Calculated properties

Crystal  Space group  Case  Functional  Remark  Result
NiSi2(021) slab  -  fluorite-type, no reconstruction, stepped surface with (111) terraces ending in a full Si-Ni-Si layer, edge termination ranked most stable by PBEsol at the midpoint of the chemical potential range, minimum coordination number 6 (on Si), 1 extra Si atom per period with respect to the crystal and its terraces  r2SCAN+rVV10 on rescaled PBEsol geometries  not checked against measurements  surface energy (chemical potentials midway between the pure elements' limits) 1.68 J/m²
4H-SiC  #186  N–P defect pair (N_C–P_C), 4H structure, defect charge +1, electron spin 1/2, pair of hexagonal C lattice sites, roughly C1 symmetry  r2SCAN on HSE06 geometries  sensitive to the k-mesh  net spin on all the C atoms 0.26 electrons; net spin on all the N atoms 0.06 electrons; net spin on all the P atoms 0.01 electrons; net spin on all the Si atoms 0.67 electrons
amorphous In-Ga-Zn oxide (In:Ga:Zn = 1:3:6)  -  O atom (bonded to 1 Ga and 2 Zn; 3.01 Å from the defect) at an O vacancy (charge +2; the missing O was bonded to 1 Ga and 3 Zn; nearest metals Ga at 2.1 Å, Zn at 2.4 Å, Zn at 2.4 Å, Zn at 2.6 Å and Zn at 2.9 Å)  HSE06 on r2SCAN geometries  such values missed their lab check; a learned potential made the glass; includes a lasting rearrangement of the glass  quadrupole coupling C_Q of ¹⁷O 5.04 MHz
the Σ3 (110) twist grain boundary in rock-salt MgO  -  -  r²SCAN  -  shortest Mg-Mg distance 2.77 Å; shortest Mg-O distance 1.92 Å; shortest O-O distance 2.82 Å
otherwise H-covered Si(001)-2×1, with one Sb atom just under the site  -  reaction Ge2H6(g) → GeH3* + GeH3* (dissociative adsorption) at the two atoms of one dimer (bare Si and bare Si), 2.36 nm² cell  rev-vdW-DF2//r2SCAN+rVV10  not checked against measurements  adsorption energy before reaction (negative if bound) -0.42 eV; reaction energy (from the separated reactants to the product) -1.63 eV
S substituting for Al at the Σ5 (210)[001] symmetric tilt grain boundary in CsCl-type NiAl  -  one solute atom per 0.73 nm²  RPBE  not checked against measurements  segregation energy from a substitutional site in bulk NiAl (negative if bound) (most stable site) -1.56 eV
an extra H atom in amorphous Ta36Si14N50  -  in one cell, at the highest saddle of the easiest endless path, with nearby atoms Si 1.55, Ta 1.79, N 2.06 Å away, without zero-point energy  r²SCAN  not checked against measurements; a cell of the glass isn't fully settled; for H in metallic glasses such barriers are mostly above the measured ones; a learned potential made the glass  activation energy of permeation (per atom, from H2 gas) 1.10 eV; activation energy of diffusion 1.31 eV
vacancy of N beside a vacancy of N in free-standing monolayer h-BN  -  -  dielectric-dependent range-separated hybrid r2SCAN  the conduction band edge is a weakly bound state; such values missed their lab check  transition level below conduction band (+2/+1) 7.75 eV; transition level below conduction band (+1/0) 5.72 eV; transition level below conduction band (0/-1) 2.06 eV